intermetallic Ti2Pd3Au4 [C2/m, no. 12] was studied in HSE06, where its volume equals 15.9 Å³ per atom. H3GaNF3 [Aem2, no. 39] was studied in LDA (remark: doubtful: it includes the strain energy of another functional's geometry), where its formation energy equals -1.83 eV per atom. Within TPSS, the (11-20) surface of Al2BP2As [P3m1] (7.4 Å film) is found to have an electron affinity of 4.36 eV. A neutral O interstitial in W4Cr5 [I4/mmm] (27-atom cell) was studied in r2SCAN, where its largest shift of a host atom equals 0.196 Å. The Sn_Y defect in hexagonal yttrium disilicide (substitution level 1/8) was studied in PBEsol, where its substitution energy equals 3.47 eV. Within LDA, a 2D sheet of HfZr2S3Se3 is found to have an electron affinity of 5.41 eV. The Ba_La defect in Mg2LaNbN4 (magnesium lanthanum niobium nitride) [Pmn2_1, no. 31] (substitution level 1/4) was studied in HSE06, where its computed widest gap near the Fermi level equals 2.608 eV, its computed gap between filled and empty levels equals 0.546 eV, its net spin moment of the cell equals 1 μB and its largest spin moment on one atom equals 0.297 μB. The neutral N_i defect in ordered Sc0.5In0.5N [C2/c, no. 15] (32-atom host supercell) was studied in r2SCAN, where its largest shift of a host atom equals 0.642 Å.